Q: What does TASK on r²SCAN geometries give for Si-site-doped SiGe (F-43m) with 2.2×10²⁰ Sb atoms per cm³ (0.926% of that sublattice) (ordered alloy, neutral dopants in a periodic supercell, undoped r2SCAN lattice parameters, without SOC) (remark: not checked against measurements)?
A: The electron Fermi energy referenced to the conduction band edge is 0.103 eV.

Task: estimate the r²SCAN on r²SCAN+rVV10 geometries result for a C atom (in C2H7O2Si; bonded to 3 H and Si; one of 2 alike) of the adsorbed product of the step O-SiMe2(NMe2)* + H2O2 → O-SiMe2(OOH)* + HNMe2 (earlier: SiMe2(NMe2)2 binds at O-H and loses NMe2 as HNMe2) on low-cristobalite SiO₂ (101) facet terminated by single silanols at 4.9/nm² (θ = 0.61 nm⁻²) (remark: the product may have lower forms).
Answer: C Bader charge (ground state) -0.78 e, Bader atomic charge q(C) in the core-hole final state, hole charge counted -1.41 e, core-hole-induced increase in the adsorbate's Bader electron count (overestimates CT) 0.07 and range (max − min) of C 1s shifts over like atoms in the initial-state approximation 0.15 eV

Q: What does scalar-relativistic CCSD(T) give for the Ne + Hg system (two neutral atoms in free space) (lowest state found, E(AB) − E(A) − E(B)) (remark: not checked against measurements)?
A: The interaction potential at an internuclear distance of 0.25 Å is 7695.0 eV, the interaction potential at an internuclear distance of 0.3 Å is 4936.9 eV, the interaction potential at an internuclear distance of 0.35 Å is 3326.1 eV, the interaction potential at an internuclear distance of 0.4 Å is 2332.5 eV, the interaction potential at an internuclear distance of 0.45 Å is 1678.5 eV and the interaction potential at an internuclear distance of 0.5 Å is 1227.6 eV.

Task: estimate the HSE06 on r²SCAN geometries result for an O atom (bonded to 2 Ga and 1 Zn; 3.77 Å from the defect) at interstitial H (charge +1; as a hydroxyl; nearest metals Zn at 2.5 Å, In at 2.6 Å, Zn at 2.6 Å, Ga at 2.7 Å and Zn at 2.9 Å) in reduced-density amorphous InGaZnO₄ (ρ = 5.53 g cm⁻³) (remark: such values missed their lab check; a learned potential made the glass; the structure isn't a minimum in HSE06; includes a lasting rearrangement of the glass).
Answer: ¹⁷O QCC (C_Q) 6.45 MHz

Task: estimate the RPBE//rev-vdW-DF2 result for CCHCHCHCC adsorbed on Mo(321) (remark: the same calculation in rev-vdW-DF2 missed its lab check).
Answer: formation energy with CH₄(g) and H₂(g) as reference states 6.56 eV

Q: What does HSE06 on r²SCAN+rVV10 geometries give for a free-standing (100) film of 6 cation layers cut from non-polar orthorhombic (Pbcn) HfO2 (indexed on a 4.9 × 5.7 × 5.2 Å cell, with 1 H2O taken up on each face per 30 Å² cell) (remark: this method missed its lab check; sensitive to the arrangement of H; the k-mesh can miss a band edge)?
A: The mean bulk-based ionization potential (IP) of the top and bottom surfaces is 8.29 eV.

Task: estimate the TASK result for H interstitial near the amorphous HfO₂/amorphous SiO₂ interface (amorphous SiO₂ layer, 4.0 Å away from interface 2, bonded to 1 oxygen when the charge is +1 and to 1 silicon when it is -1) (remark: one site in one model; includes a wider rearrangement of the stack; its depth differs with its charge; the same calculation in HSE06 missed its lab check).
Answer: U_eff (q = 0) -1.43 eV

Q: What does r²SCAN+rVV10 give for wurtzite AlN alloyed with Ca and Hf at 25% and 25% of the cation sites, respectively (stress-free, Al₂₄Ca₁₂Hf₁₂N₄₈ SQS supercell, one configuration, monodomain)?
A: The clamped-ion piezoelectric coefficient e33 is -0.47 C m⁻², the e33 (internal-strain contribution) is 3.05 C m⁻² and the elastic stiffness coefficient C33, clamped-ion contribution is 331 GPa.

Task: estimate the rev-vdW-DF2//r²SCAN+rVV10 result for the reaction Ru(dmbd)(CO)3 → C9H9O3Ru* + H* (by C-H scission; Ru(dmbd)(CO)3 = tricarbonyl(2,3-dimethylbutadiene)ruthenium) at a full inhibitor layer of bis(dimethylamino)dimethylsilane (bound by SiMe2(NMe2)2 → SiC6H17N2* + ½ H2; 1.9 per nm²) on bare Ru(0001) (1.57 nm² cell) (remark: not checked against measurements; an unconfirmed saddle; the inhibitors move aside, over an unknown barrier).
Answer: transition-state energy relative to the separated reactants 0.97 eV, energy barrier with respect to the adsorbed state 1.41 eV and change in transition-state energy on inhibition, inhibited minus uninhibited, most favourable site on each surface 4.15 eV

Task: estimate the r²SCAN+rVV10 on rescaled rev-vdW-DF2 geometries result for Al/Ir-terminated IrAl(110) with one Ir atom 0.3 Å below the surface replaced by Ta (remark: the same calculation in rev-vdW-DF2 missed its lab check on pure metals).
Answer: Ta-for-Ir substitution energy vs. solid tantalum and iridium 1.42 eV and E_seg (vs. equivalent site 4.4 Å deep, negative when this site is preferred) -1.83 eV

Q: What does RPBE//rev-vdW-DF2 give for the splitting of surface-bound Si₃H₈ into surface-bound SiH₃SiHSiH₃ and one hydrogen adatom on the nickel/silicon-terminated (010) face of NiSi (b the shortest axis, c the longest) (remark: an adsorbate has partly split; further bonds break past the saddle)?
A: The energy barrier for the surface reaction from the adsorbed initial state is 0.16 eV.

Task: estimate the r²SCAN-D4//ωB97X-D3(BJ) result for the ionizing electron–GaF₂(OH) collision in the gas phase that yields the GaF₂ cation, a neutral OH fragment and 2 free electrons (remark: not checked against measurements).
Answer: Eth (thermochemical, 0 K) 13.45 eV

Q: What does r²SCAN ΔSCF on HSE06 geometries give for a Si atom (bonded to 4 O at 1.59 to 1.65 Å; 1.9 Å into the amorphous SiO2 from the interface) in a stack of amorphous SiO₂ capped with amorphous Al₂O₃ (remark: atoms' shifts narrowly missed their lab check; one small model of the interface; the frozen core made Si's shifts 12% too large in test molecules)?
A: The core-level shift (CLS) of Si 2p from its mean binding energy at interior sites of the amorphous SiO₂ is -0.25 eV.

Task: estimate the transition-state theory on rev-vdW-DF2//r²SCAN+rVV10 (no better than guessing on published processes) result for the initial uptake of tetrakis(dimethylamido)hafnium after the inhibitor butanethiol (100 Pa; a layer with a one-molecule gap in each cell wherever it stays) on TiN(111), with a full layer of NH in the places of the next N versus amorphous HfO2 with 6.7 OH per nm² (P_prec = 10 Pa) (remark: this method missed its lab check on sticking probabilities; first steps on ideal surfaces, not a film's selectivity; one patch of a glass that a learned potential made; the limits are for a further step that takes 1 s or no time; this approach missed its lab check on selectivity; uptake on HfO2 is rough).
Answer: lower limit of log10 of the uptake rate on NH-covered TiN over that on HfO2 (150 °C) -10.4, lower limit of log10 of the uptake rate on NH-covered TiN over that on HfO2 (250 °C) -10.1, upper limit of log10 of the uptake rate on NH-covered TiN over that on HfO2 (150 °C) -9.3 and upper limit of log10 of the uptake rate on NH-covered TiN over that on HfO2 (250 °C) -7.4

Task: estimate the r²SCAN-D4/SMD//B3LYP-D4 result for the aqueous cleavage of the B-O bond of B(OH)2-OSi(OH)3 (a cluster model of borosilicate glass) by HF with HCl (associative route in 1 M pre-associated etchant with 3 extra explicit solvent waters) (remark: this method missed its lab check).
Answer: Gibbs free energy barrier at 25 °C (largest rise from the reactants or any preceding minimum) 33.3 kJ mol⁻¹ and log10 k (Eyring, per bond, k in s⁻¹, 25 °C, 1 M preassociated etchant) 7.0

Task: estimate the r²SCAN on r²SCAN+rVV10 geometries result for a surface Ru atom (bonded to 6 Al and 4 Ru, and to Cl of the adsorbate; 0.1 Å above the adsorbate-free surface's top heavy atom; one of 4 alike) beside intact adsorbed ZrCl4 on bare RuAl(110) (coverage 1.00 per nm²).
Answer: Ru Bader charge (ground state) -1.52 e, Bader atomic charge q(Ru) in the core-hole final state, hole charge counted -1.39 e and range (max − min) of Ru 3d5/2 shifts over like atoms in the initial-state approximation 0.14 eV

Q: What does scalar-relativistic r²SCAN give for the Sc + Ga system (two neutral atoms in free space) (lowest state found, V(r)/(Z_1Z_2e²/4πε_0r)) (remark: not checked against measurements)?
A: The ratio of the interatomic potential to the unscreened nuclear Coulomb repulsion at 0.5 Å is 0.0621, the ratio of the interatomic potential to the unscreened nuclear Coulomb repulsion at 0.6 Å is 0.0398, the ratio of the interatomic potential to the unscreened nuclear Coulomb repulsion at 0.7 Å is 0.0270, the ratio of the interatomic potential to the unscreened nuclear Coulomb repulsion at 0.8 Å is 0.0193, the ratio of the interatomic potential to the unscreened nuclear Coulomb repulsion at 0.9 Å is 0.0141 and the ratio of the interatomic potential to the unscreened nuclear Coulomb repulsion at 1 Å is 0.0102.

Task: estimate the BEEF-vdW on rev-vdW-DF2 geometries result for an ordered monolayer of the carboxylic acid C19H38O2 (R-COOH → RCOO* + ½ H2, R = octadecyl) on clean Ag(111) single-crystal surface (3.97 molecules/nm², 2 per cell) (remark: not checked against measurements).
Answer: grafting energy per molecule from the vapour onto the ungrafted surface (favourable when negative) -0.93 eV and WF of the uncoated surface 4.64 eV

Q: What does HSE give for a Ga dangling bond (backed by three N) with added OH near the interface of SiO2 on the polar faces of GaN (0.7 Å deep in GaN, interface 1, Ga-face (0001) GaN/SiO₂) (remark: one site in one model; shallow levels aren't counted; a lower structure may be missing; the passivant also bonds to other atoms; the defect moves or rebonds away from this site)?
A: The q(EF = E_VBM), GaN is 2 e and the q (EF at GaN CBM) is 0.00 e.

Task: estimate the harmonic transition-state theory on RPBE//rev-vdW-DF2 result for *AlHF → *AlH + *F over Ir(111) (remark: a bond is so stretched that an adsorbate may be little more than its pieces).
Answer: lg(k_fwd/s⁻¹) at 200 °C -15.1, lg(k_fwd/s⁻¹) at 300 °C -10.3 and lg(k_fwd/s⁻¹) at 400 °C -6.9

Task: estimate the r²SCAN+rVV10 result for a full inhibitor layer of 1,2-ethanedithiol (bound by ethanedithiol → C2H5S2* + ½ H2) on bare TiN(100) (1.78 nm² cell, 3.4 molecules per nm²) (remark: this method missed its lab check on layers' densities and losses).
Answer: mean energy of reaction per molecule -2.02 eV and reaction energy for returning the most weakly bound molecule to the layer -1.91 eV

Task: estimate the HISS result for missing oxygen atom in amorphous In-Ga-Zn oxide with In, Ga and Zn in the atomic ratio 4:2:3 (averaged over samples, EF at the CBM, relative to ½O₂) (remark: a learned potential made the glass; not checked against measurements).
Answer: sum of the lowest formation energy and the long-range migration barrier, charge +2 4.40 eV

Q: What does r²SCAN give for an In atom (neighbours O at 2.07, 2.13, 2.16, 2.29, 2.34, 2.35 and 2.63 Å; nearest metal In at 3.20 Å; 5.88 Å from the defect) at an O vacancy (charge +1; the missing O was bonded to 2 In, 1 Ga and 1 Zn; nearest metals Zn at 1.6 Å, In at 1.9 Å, In at 2.4 Å, Ga at 2.6 Å and Ga at 3.7 Å) in amorphous In-Ga-Zn oxide (In:Ga:Zn = 2:3:1) (remark: a learned potential made the glass; it may ionize in a larger cell; this form is never the stable one in HSE06)?
A: The s-orbital spin population in the atom's PAW sphere is 0.003 electrons, the p-projected spin density integrated over the atomic PAW sphere is 0.001 electrons and the local d spin magnetization in the PAW sphere is 0.000 electrons.

Q: What does optB88-vdW//rev-vdW-DF2 give for cyclo[CH(SiCl3)CHCHCHCH] adsorbed on Co/Si-terminated CoSi2(110) (remark: the same calculation in rev-vdW-DF2 missed its lab check)?
A: The energy of adsorption (negative = exothermic) is -1.56 eV and the E_form using HCl, SiH₄, CH₄ and H₂ gases as references is 1.76 eV.